Computed values

monoclinic HfO2 (space group P2_1/c), nitrogen dopant on an oxygen site, minimum-energy configuration at every charge state / HSE (remark: its two charges lie on unlike sites or axes; not checked against measurements) / (2+/-) thermodynamic transition level above the valence band edge 1.73 eV / d(ET − EV)/dp, +2/-1 level -2 meV/GPa / ∂(E_CBM − ε(+2/-1))/∂P 2 meV/GPa
4H-SiC (space group P63mc), Mg on Si's site next to a vacancy of C, on the hexagonal site of C and the quasi-cubic site of Si, net spin 0 μB at charge 0 and 1 μB at charge -1 / r²SCAN (remark: this method missed its lab check) / (0/-) thermodynamic transition level above the valence band edge 1.83 eV / (0/-) thermodynamic transition level below the conduction band edge 0.77 eV
C (space group Fd-3m), cadmium at a substitutional site, minimum-energy configuration at every charge state / r²SCAN / (0/-) thermodynamic transition level above the valence band edge 2.14 eV / d(ET − EV)/dp, 0/-1 level 3 meV/GPa / ∂(E_CBM − ε(0/-1))/∂P 2 meV/GPa
zinc-blende ZnSe (space group F-43m), carbon dopant on a selenium site / HSE (remark: the host's gap may be too narrow) / (0/-) thermodynamic transition level above the valence band edge 0.49 eV / (0/-) thermodynamic transition level below the conduction band edge 1.93 eV / (-/2-) thermodynamic transition level above the valence band edge 1.24 eV / (-/2-) thermodynamic transition level below the conduction band edge 1.18 eV
diamond cubic Si (space group Fd-3m), boron-aluminum pair (B_Si–Al_Si), minimum-energy configuration at every charge state / DD-r2SCAN / (0/-) thermodynamic transition level above the valence band edge 0.10 eV / d(ET − EV)/dp, 0/-1 level -5 meV/GPa / ∂(E_CBM − ε(0/-1))/∂P -12 meV/GPa
AlSb (space group F-43m), Cl on Sb's site / DD-RSH-CAM (remark: spin-orbit coupling matters here, and is left out) / (2+/0) thermodynamic transition level above the valence band edge 0.72 eV / (2+/0) thermodynamic transition level below the conduction band edge 1.07 eV
trigonal Te (space group P3121), interstitial C / HSE (remark: an unsure finite-size correction; a lower state may be missing; spin-orbit coupling matters here, and is left out; a charge may not be stable; this method missed its lab check) / (2+/+) thermodynamic transition level above the valence band edge 0.11 eV / (2+/+) thermodynamic transition level below the conduction band edge 0.61 eV / (+/0) thermodynamic transition level above the valence band edge 0.21 eV / (+/0) thermodynamic transition level below the conduction band edge 0.51 eV / (0/-) thermodynamic transition level above the valence band edge 0.31 eV / (0/-) thermodynamic transition level below the conduction band edge 0.41 eV
diamond-cubic Ge (space group Fd-3m), Au on Ge's site, net spin 1 μB at charge 0 and 0 μB at charge -1 / HISS (remark: the spin is unsure; this method missed its lab check) / (0/-) thermodynamic transition level above the valence band edge 0.30 eV / (0/-) thermodynamic transition level below the conduction band edge 0.76 eV [experimental value: Ge (Fd-3m): defect level above the valence band = 0.15 eV (for Au, first acceptor level), defect level below the conduction band = 0.19 eV (for Au, acceptor)]
zinc-blende BAs, ruthenium in an interstitial position / HSE (remark: a lower state may be missing; less sure for a partly filled d or f shell; this method missed its lab check) / (+/0) thermodynamic transition level above the valence band edge 0.43 eV / (+/0) thermodynamic transition level below the conduction band edge 1.40 eV / (0/-) thermodynamic transition level above the valence band edge 1.69 eV / (0/-) thermodynamic transition level below the conduction band edge 0.13 eV
cubic Y2O3 (space group Ia-3), boron dopant on an oxygen site / DD-RSH-CAM (remark: an unsure finite-size correction; the host's gap may be too wide) / (5+/4+) thermodynamic transition level above the valence band edge 3.56 eV / (5+/4+) thermodynamic transition level below the conduction band edge 3.52 eV
t-ZrO2, boron in an interstitial position / r2SCAN with HSE06 band edges (remark: a lower state may be missing; the host's gap may be too narrow) / (3+/-) thermodynamic transition level above the valence band edge 4.83 eV / (3+/-) thermodynamic transition level below the conduction band edge 0.88 eV
cubic CaF2, arsenic dopant on a calcium site / DD-RSH-CAM (remark: the host's gap may be too wide) / (3-/4-) thermodynamic transition level above the valence band edge 10.74 eV / (3-/4-) thermodynamic transition level below the conduction band edge 2.60 eV
HfZrO4 (space group P-1), tungsten in an interstitial position, ordered phase of the alloy / G₀W₀@r2SCAN + r2SCAN relaxation energies (remark: a lower state may be missing; spin-orbit coupling matters here, and is left out; less sure for a partly filled d or f shell; an unsure finite-size correction; the host's gap may be too narrow; not converged with the cell's size; not checked against measurements) / (6+/5+) thermodynamic transition level above the valence band edge 1.06 eV / (5+/4+) thermodynamic transition level above the valence band edge 1.88 eV / (4+/3+) thermodynamic transition level above the valence band edge 2.37 eV
C on S's site in free-standing monolayer 2H-WS2 / r2SCAN+rVV10+SOC (remark: such values missed their lab check) / (0/-) thermodynamic transition level above the valence band edge 1.02 eV / (0/-) thermodynamic transition level below the conduction band edge 0.70 eV / absolute (0/-1) transition level (vacuum level = 0) -4.71 eV
GeSi3 (space group P-4m2), strontium dopant on a silicon site, chemically ordered alloy, 2g lattice site, coordination shell of 2 Si and 2 Ge with mean radius 2.38 Å / HSE (remark: a charge may not be stable; this method missed its lab check) / (0/-) thermodynamic transition level above the valence band edge 0.63 eV / (0/-) thermodynamic transition level below the conduction band edge 0.29 eV / (-/2-) thermodynamic transition level above the valence band edge 0.86 eV / (-/2-) thermodynamic transition level below the conduction band edge 0.07 eV
low quartz (SiO2), beryllium dopant on a silicon site, minimum-energy configuration at every charge state / HSE (remark: the spin is unsure; not checked against measurements) / (0/-) thermodynamic transition level above the valence band edge 2.26 eV
β-Si3N4 (space group P6_3/m), antimony dopant on a silicon site, spin magnetic moments of 1 and 0 μB in charge states 0 and -1, respectively, metastable in charge state -1 / HSE (remark: one charge is never the lowest (negative U)) / (0/-) thermodynamic transition level above the valence band edge 3.60 eV / (0/-) thermodynamic transition level below the conduction band edge 2.17 eV
adatom of S on the S face on free-standing monolayer MoSSe (Janus 2H) / dielectric-dependent range-separated hybrid r2SCAN (remark: a charge is only barely stable; such values missed their lab check) / (+/0) thermodynamic transition level above the valence band edge 0.07 eV / (+/0) thermodynamic transition level below the conduction band edge 2.52 eV / absolute (+1/0) transition level (vacuum level = 0) -6.26 eV
rutile SnO2, gadolinium dopant on a tin site / DD-RSH-CAM (remark: a lower state may be missing; the host's gap may be too wide; this method missed its lab check; 4f levels left out) / (0/-) thermodynamic transition level above the valence band edge 1.78 eV / (0/-) thermodynamic transition level below the conduction band edge 2.36 eV
bixbyite In2O3 (space group Ia-3), interstitial Pd / G₀W₀@r2SCAN + r2SCAN relaxation energies (remark: a lower state may be missing; less sure for a partly filled d or f shell; the host's gap may be too narrow; not converged with the cell's size; not checked against measurements) / (+/0) thermodynamic transition level above the valence band edge 2.83 eV
2H-MoTe2 (space group P6_3/mmc), silicon dopant on a tellurium site / r2SCAN+rVV10 with HSE06 band edges (remark: a lower state may be missing) / (0/-) thermodynamic transition level above the valence band edge 1.00 eV / (0/-) thermodynamic transition level below the conduction band edge 0.19 eV
wurtzite ZnO (space group P63mc), Cu on Zn's site next to a vacancy of O, in its lowest form at each charge / HSEsol (remark: not checked against measurements) / (+/-) thermodynamic transition level above the valence band edge 1.88 eV / d(ET − EV)/dp, +1/-1 level -68 meV/GPa / ∂(E_CBM − ε(+1/-1))/∂P 83 meV/GPa
interstitial nickel within the layer of free-standing single-layer 2H-MoS2 / dielectric-dependent range-separated hybrid r2SCAN (remark: the same atoms are lower as another defect; such values missed their lab check) / (+/0) thermodynamic transition level above the valence band edge 0.66 eV / (+/0) thermodynamic transition level below the conduction band edge 2.09 eV / absolute (+1/0) transition level (vacuum level = 0) -6.00 eV
macedonite (PbTiO3), silicon dopant on a lead site / r2SCAN with HSE06 band edges (remark: a lower state may be missing; the host's gap is unsure) / (2+/+) thermodynamic transition level above the valence band edge 2.25 eV / (2+/+) thermodynamic transition level below the conduction band edge 0.81 eV / (+/0) thermodynamic transition level above the valence band edge 2.74 eV / (+/0) thermodynamic transition level below the conduction band edge 0.32 eV